## the aqueous equilibrium [Pd(H2O)4]²⁺ + C2H3O2⁻ ⇌ [Pd(C2H3O2)(H2O)3]⁺ + H2O, ligand, in any protonation state: acetate
DLPNO-CCSD(T)/CBS//B3LYP-D4 plus ωB97M-V/SMD solvation with no outer waters results
remark: the same calculation in ωB97M-V/SMD missed its lab check; the method's mean absolute error on like measurements is 9.5 log units
log K for binding at 25 °C: 16.0

## aqueous complex formation ([Cd(H2O)7]^2+ + NO3^- = [Cd(NO3)(H2O)5]^+ + 2 H2O), ligand, in any protonation state: nitrate
ωB97M-V/SMD//B3LYP-D4 with 12 explicit outer waters results
remark: this method missed its lab check; the method's mean absolute error on like measurements is 1.8 log units
log K for binding at 25 °C: 1.4
ΔG°_rxn(25 °C): -7.9 kJ/mol

## complex formation in water (C3H6NO3⁻ + [Ga(H2O)6]³⁺ ⇌ [Ga(C3H6NO3)(H2O)4]²⁺ + 2 H2O), ligand, in any protonation state: L-serinate
r2SCAN-D4/SMD//B3LYP-D4 with no outer waters results
remark: the same calculation in ωB97M-V/SMD missed its lab check; the method's mean absolute error on like measurements is 8.8 log units
log K for binding at 25 °C: 22.3

## [Ni(H2O)6]²⁺ + C2H3N3 ⇌ [Ni(C2H3N3)(H2O)5]²⁺ + H2O in water, ligand, in any protonation state: 1,2,4-triazole
r2SCAN-D4/SMD//B3LYP-D4 with 12 explicit outer waters results
remark: the same calculation in ωB97M-V/SMD missed its lab check; the method's mean absolute error on like measurements is 1.9 log units
log K for binding at 25 °C: 4.7

## the aqueous equilibrium [Ni(H2O)6]²⁺ + CO3²⁻ ⇌ [Ni(CO3)(H2O)4] + 2 H2O, ligand, in any protonation state: carbonate
PBE0-D3(BJ)/SMD//B3LYP-D4 with 12 explicit outer waters results
remark: the same calculation in ωB97M-V/SMD missed its lab check; the method's mean absolute error on like measurements is 2.2 log units
log K for binding at 25 °C: 10.1

## [Ni(H2O)6]²⁺ + C2H3N ⇌ [Ni(C2H3N)(H2O)5]²⁺ + H2O in water, ligand, in any protonation state: acetonitrile
PBE0-D3(BJ)/SMD//B3LYP-D4 with 12 explicit outer waters results
remark: the same calculation in ωB97M-V/SMD missed its lab check; the method's mean absolute error on like measurements is 2.2 log units
log K for binding at 25 °C: 5.5

## the aqueous equilibrium [Fe(H2O)6]²⁺ + CN⁻ ⇌ [Fe(CN)(H2O)5]⁺ + H2O, ligand, in any protonation state: cyanide
LC-ωPBE-D3(BJ)/SMD//B3LYP-D4 with no outer waters results
remark: the same calculation in ωB97M-V/SMD missed its lab check; the method's mean absolute error on like measurements is 8.8 log units
log K for binding at 25 °C: 10.9

## binding of the H3SiO4⁻ anion to [Ga(H3SiO4)(H2O)5]²⁺ yielding [Ga(H3SiO4)2(H2O)4]⁺ + H2O in water, ligand, in any protonation state: silicate
ωB97M-V/SMD//B3LYP-D4 with 12 explicit outer waters results
remark: this method missed its lab check; the method's mean absolute error on like measurements is 1.8 log units
log K for binding at 25 °C: 5.7
ΔG°_rxn(25 °C): -32.6 kJ/mol

## [Co(H2O)6]²⁺ + C2H3N ⇌ [Co(C2H3N)(H2O)5]²⁺ + H2O in water, ligand, in any protonation state: acetonitrile
PBE0-D3(BJ)/SMD//B3LYP-D4 with no outer waters results
remark: the same calculation in ωB97M-V/SMD missed its lab check; the method's mean absolute error on like measurements is 8.8 log units
log K for binding at 25 °C: 0.3

## ligand exchange in water (C2H8N2 + [Ru(H2O)6]³⁺ ⇌ [Ru(C2H8N2)(H2O)4]³⁺ + 2 H2O), ligand, in any protonation state: ethylenediamine
PBE0-D3(BJ)/SMD//B3LYP-D4 with 12 explicit outer waters results
remark: the same calculation in ωB97M-V/SMD missed its lab check; the method's mean absolute error on like measurements is 2.2 log units; a structure keeps a stray imaginary mode
log K for binding at 25 °C: 22.6

## binding of the C2H2N3⁻ anion to [Ni(H2O)6]²⁺ yielding [Ni(C2H2N3)(H2O)5]⁺ + H2O in water, ligand, in any protonation state: 1,2,4-triazole
r2SCAN-D4/SMD//B3LYP-D4 with 12 explicit outer waters results
remark: the same calculation in ωB97M-V/SMD missed its lab check; the method's mean absolute error on like measurements is 1.9 log units
log K for binding at 25 °C: 9.2

## the aqueous equilibrium [Y(H2O)8]³⁺ + SO4²⁻ ⇌ [Y(SO4)(H2O)7]⁺ + H2O, ligand, in any protonation state: sulfate
LC-ωPBE-D3(BJ)/SMD//B3LYP-D4 with no outer waters results
remark: the same calculation in ωB97M-V/SMD missed its lab check; the method's mean absolute error on like measurements is 8.8 log units
log K for binding at 25 °C: 11.6

## complex-formation step [Zn(NO3)(H2O)5]⁺ + NO3⁻ → [Zn(NO3)2(H2O)4] + H2O in aqueous medium, ligand, in any protonation state: nitrate
PBE0-D3(BJ)/SMD//B3LYP-D4 with 12 explicit outer waters results
remark: the same calculation in ωB97M-V/SMD missed its lab check; the method's mean absolute error on like measurements is 2.2 log units
log K for binding at 25 °C: 2.0

## the aqueous equilibrium [Mn(H2O)6]²⁺ + C2H3N3 ⇌ [Mn(C2H3N3)(H2O)5]²⁺ + H2O, ligand, in any protonation state: 1,2,4-triazole
r2SCAN-D4/SMD//B3LYP-D4 with no outer waters results
remark: the same calculation in ωB97M-V/SMD missed its lab check; the method's mean absolute error on like measurements is 8.8 log units
log K for binding at 25 °C: -0.2

## aqueous equilibrium [La(H2O)9]³⁺ + C6H5O7³⁻ ⇌ [La(C6H5O7)(H2O)6] + 3 H2O, ligand, in any protonation state: citrate
r2SCAN-D4/SMD//B3LYP-D4 with no outer waters results
remark: the same calculation in ωB97M-V/SMD missed its lab check; the method's mean absolute error on like measurements is 8.8 log units
log K for binding at 25 °C: 16.7

## binding of the CN⁻ anion to [Zn(H2O)6]²⁺ yielding [Zn(CN)(H2O)5]⁺ + H2O in water, ligand, in any protonation state: cyanide
r2SCAN-D4/SMD//B3LYP-D4 with no outer waters results
remark: the same calculation in ωB97M-V/SMD missed its lab check; the method's mean absolute error on like measurements is 8.8 log units
log K for binding at 25 °C: 10.8

## the aqueous equilibrium [Pt(H2O)4]²⁺ + C6H4N3⁻ ⇌ [Pt(C6H5N3)(OH)(H2O)2]⁺ + H2O, ligand, in any protonation state: benzotriazole
ωB97M-V/SMD//B3LYP-D4 with 12 explicit outer waters plus a DLPNO-CCSD(T) correction found without them results
remark: the same calculation in ωB97M-V/SMD missed its lab check; the method's mean absolute error on like measurements is 2.3 log units
log K for binding at 25 °C: 15.6

## the aqueous equilibrium [CeF4(H2O)4] + F⁻ ⇌ [CeF5(H2O)2]⁻ + 2 H2O
r2SCAN-D4/SMD//B3LYP-D4 with no outer waters results
remark: the same calculation in ωB97M-V/SMD missed its lab check; the method's mean absolute error on like measurements is 8.8 log units
log K for binding at 25 °C: 18.4

## solution-phase equilibrium SO4²⁻ + [Ca(H2O)9]²⁺ ⇌ [Ca(SO4)(H2O)5]⁰ + 4 H2O (solvent: water), ligand, in any protonation state: sulfate
LC-ωPBE-D3(BJ)/SMD//B3LYP-D4 with no outer waters results
remark: the same calculation in ωB97M-V/SMD missed its lab check; the method's mean absolute error on like measurements is 8.8 log units
log K for binding at 25 °C: 14.0

## the aqueous equilibrium [Al(H2O)6]³⁺ + NO3⁻ ⇌ [Al(NO3)(H2O)5]²⁺ + H2O, ligand, in any protonation state: nitrate
ωB97M-V/SMD//B3LYP-D4 with 12 explicit outer waters results
remark: this method missed its lab check; the method's mean absolute error on like measurements is 1.8 log units
log K for binding at 25 °C: -1.0
ΔG°_rxn(25 °C): 5.5 kJ/mol

## aqueous complex formation ([Zn(H2O)6]^2+ + C6H5O3^- = [Zn(C6H5O3)(H2O)4]^+ + 2 H2O), ligand, in any protonation state: maltolate
ωB97M-V/SMD//B3LYP-D4 with 12 explicit outer waters results
remark: this method missed its lab check; the method's mean absolute error on like measurements is 1.8 log units; a structure keeps a stray imaginary mode
log K for binding at 25 °C: 8.5
ΔG°_rxn(25 °C): -48.5 kJ/mol

## reaction [Al(H2O)6]³⁺ + HO2⁻ ⇌ [Al(HO2)(H2O)5]²⁺ + H2O in aqueous solution, ligand, in any protonation state: peroxide
ωB97M-V/SMD//B3LYP-D4 with no outer waters results
remark: this method missed its lab check; the method's mean absolute error on like measurements is 8.1 log units
log K for binding at 25 °C: 18.5
ΔG°_rxn(25 °C): -105.5 kJ/mol

## binding of the C2H3O2⁻ anion to [Fe(H2O)6]²⁺ yielding [Fe(C2H3O2)(H2O)5]⁺ + H2O in water, ligand, in any protonation state: acetate
PBE0-D3(BJ)/SMD//B3LYP-D4 with 12 explicit outer waters results
remark: the same calculation in ωB97M-V/SMD missed its lab check; the method's mean absolute error on like measurements is 2.2 log units
log K for binding at 25 °C: 3.3

## anation of [MnF(H2O)5]⁺ by F⁻ to yield [MnF2(H2O)4] and H2O in aqueous medium
ωB97M-V/SMD//B3LYP-D4 with no outer waters results
remark: this method missed its lab check; the method's mean absolute error on like measurements is 8.1 log units
log K for binding at 25 °C: 10.6
ΔG°_rxn(25 °C): -60.7 kJ/mol